HSE06 on r²SCAN geometries run on SiC (F-43m), B on Si's site at the C core of the 30° Shockley partial, Burgers vector 1/6⟨112⟩, line along ⟨110⟩, glide plane (111), core structure: glide set, with its core atoms paired along the line, one defect per 12.3 Å of line (remark: the same calculation in r2SCAN missed its lab check in Si) finished: defect–dislocation interaction energy, attraction counted as positive, Fermi energy 0.53 eV above the valence band edge = 0.89 eV, defect–dislocation interaction energy, attraction counted as positive, Fermi energy 2.23 eV above the valence band edge = 0.34 eV
r²SCAN on PBEsol geometries run on Pt (Fm-3m, No. 225), interstitial S at the 1/2⟨110⟩ 60° dislocation, b = 1/2⟨110⟩, line direction ⟨110⟩, slip plane (111), defect spacing of 8.3 Å along the line (remark: this method missed its lab check in other metals) finished: segregation energy to the dislocation, sign chosen so that positive means attraction = 3.44 eV
HSE06 on r²SCAN geometries run on Si (Fd-3m), interstitial Au at the 90° Shockley partial, Burgers vector 1/6⟨112⟩, line along ⟨110⟩, glide plane (111), core structure: glide set, with the single-period reconstruction, one defect per 15.4 Å of line (remark: the same calculation in r2SCAN missed its lab check; the clean core has a lower form, which was corrected for) finished: defect–dislocation interaction energy, attraction counted as positive, Fermi energy 0.1 eV above the valence band edge = 1.50 eV, defect–dislocation interaction energy, attraction counted as positive, Fermi energy 0.98 eV above the valence band edge = 2.10 eV
HSE06 on r²SCAN geometries run on GaSb (F-43m, No. 216), interstitial O at the Sb core of the 90° Shockley partial, Burgers vector 1/6⟨112⟩, line along ⟨110⟩, glide plane (111), core structure: glide set, with the double-period reconstruction, one defect per 17.3 Å of line (remark: the same calculation in r2SCAN missed its lab check in Si; an electronic state is unsure) finished: defect–dislocation interaction energy at defect charge q = 0, with attraction counted as positive = 0.72 eV
HSE06 on r²SCAN geometries run on C (Fd-3m, No. 227), interstitial He at the 90° Shockley partial, Burgers vector 1/6⟨112⟩, line along ⟨110⟩, glide plane (111), core structure: glide set, with the double-period reconstruction, one defect per 10.1 Å of line (remark: the same calculation in r2SCAN missed its lab check in Si) finished: defect–dislocation interaction energy, attraction counted as positive, Fermi energy 0.01 eV above the valence band edge = 2.72 eV, defect–dislocation interaction energy, attraction counted as positive, Fermi energy 4.81 eV above the valence band edge = 2.72 eV
HSE06 on r²SCAN geometries run on InP (F-43m, No. 216), interstitial H at the In core of the perfect 60° dislocation, Burgers vector 1/2⟨110⟩, line along ⟨110⟩, glide plane (111), core structure: glide set, with a 5/7 ring and a single period, one defect per 16.7 Å of line (remark: the same calculation in r2SCAN missed its lab check in Si; includes the potential of a charged line, which depends on the cell) finished: defect–dislocation interaction energy at defect charge q = +1, with attraction counted as positive = 0.55 eV, defect–dislocation interaction energy at defect charge q = -1, with attraction counted as positive = 1.41 eV
r2SCAN run on GaAs (F-43m, No. 216), interstitial Li at the Ga core of the perfect 60° dislocation, Burgers vector 1/2⟨110⟩, line along ⟨110⟩, glide plane (111), core structure: glide set, with a 5/7 ring and a single period, one defect per 16.0 Å of line (remark: this method missed its lab check in Si; includes the potential of a charged line, which depends on the cell) finished: defect–dislocation interaction energy at defect charge q = +1, with attraction counted as positive = 0.05 eV
r2SCAN run on Ge (Fd-3m), Si on Ge's site at the perfect screw dislocation, Burgers vector 1/2⟨110⟩, line along ⟨110⟩, core structure: glide set, reconstructed with a double period, one defect per 16.1 Å of line (remark: this method missed its lab check in Si) finished: defect–dislocation interaction energy, attraction counted as positive, Fermi energy 0.05 eV above the valence band edge = 0.02 eV, defect–dislocation interaction energy, attraction counted as positive, Fermi energy 0.15 eV above the valence band edge = 0.02 eV
RPBE on PBEsol geometries run on Rh (Fm-3m, No. 225), Ar on Rh's site at the 1/2⟨110⟩ edge dislocation, b = 1/2⟨110⟩, line direction ⟨112⟩, slip plane (111), defect spacing of 9.3 Å along the line (remark: the same calculation in r2SCAN missed its lab check in other metals) finished: segregation energy to the dislocation, sign chosen so that positive means attraction = 1.43 eV
HSE06 on r²SCAN geometries run on BAs (F-43m, No. 216), interstitial Li at the As core of the 30° Shockley partial, Burgers vector 1/6⟨112⟩, line along ⟨110⟩, glide plane (111), core structure: glide set, with its core atoms paired along the line, one defect per 13.5 Å of line (remark: the same calculation in r2SCAN missed its lab check in Si; the core shifts or is rebuilt, so it depends on the defects' spacing; includes the potential of a charged line, which depends on the cell) finished: Eb to the dislocation (Eb > 0 attractive), EF at midgap, q_core = -1, q_bulk = +1 = 0.93 eV, defect–dislocation interaction energy at defect charge q = +1, with attraction counted as positive = 0.15 eV
dielectric-dependent r²SCAN hybrid on r²SCAN geometries run on GaP (F-43m, No. 216), As on Ga's site at the Ga core of the 90° Shockley partial, Burgers vector 1/6⟨112⟩, line along ⟨110⟩, glide plane (111), core structure: glide set, with the double-period reconstruction, one defect per 15.4 Å of line (remark: the same calculation in r2SCAN missed its lab check in Si; includes the potential of a charged line, which depends on the cell) finished: Eb to the dislocation (Eb > 0 attractive), EF at midgap, q_core = +2, q_bulk = +1 = 1.84 eV
HSE06 on r²SCAN geometries run on GaN (P63mc, No. 186), In on Ga's site at the perfect basal screw dislocation, Burgers vector 1/3⟨11-20⟩, line along ⟨11-20⟩, core structure: shuffle set, in the middle of a six-membered ring, one defect per 12.7 Å of line (remark: the same calculation in r2SCAN missed its lab check in Si) finished: defect–dislocation interaction energy at defect charge q = 0, with attraction counted as positive = 0.78 eV
RPBE on PBEsol geometries run on Nb (Im-3m), Y on Nb's site at the 1/2⟨111⟩ edge dislocation, Burgers vector 1/2⟨111⟩, line along ⟨112⟩, glide plane (110), one defect per 8.0 Å of line (remark: the same calculation in r2SCAN missed its lab check in other metals) finished: segregation energy to the dislocation, sign chosen so that positive means attraction = 1.13 eV
r2SCAN run on AlN (P63mc, No. 186), interstitial Na at the threading mixed (a+c) dislocation, slip vector 1/3⟨11-23⟩, slip plane (1-100), line sense [0001], minimum-energy core found, single defect in a cell 10.0 Å long along the line (remark: this method missed its lab check in Si; the core shifts or is rebuilt, so it depends on the defects' spacing; may not be converged with the cell's size) finished: defect–dislocation interaction energy at defect charge q = +1, with attraction counted as positive = 3.72 eV, defect–dislocation interaction energy at defect charge q = -1, with attraction counted as positive = 8.33 eV
PBEsol run on Au (Fm-3m, No. 225), Zr on Au's site at the 1/2⟨110⟩ 60° dislocation, b = 1/2⟨110⟩, line direction ⟨110⟩, slip plane (111), defect spacing of 8.7 Å along the line (remark: the same calculation in r2SCAN missed its lab check in other metals) finished: segregation energy to the dislocation, sign chosen so that positive means attraction = 0.03 eV
r2SCAN run on AlSb (F-43m, No. 216), Au on Al's site at the Sb core of the 90° Shockley partial, Burgers vector 1/6⟨112⟩, line along ⟨110⟩, glide plane (111), core structure: glide set, with the double-period reconstruction, one defect per 17.5 Å of line (remark: this method missed its lab check in Si; includes the potential of a charged line, which depends on the cell) finished: defect–dislocation interaction energy at defect charge q = -2, with attraction counted as positive = 1.22 eV, defect–dislocation interaction energy at defect charge q = -1, with attraction counted as positive = 1.11 eV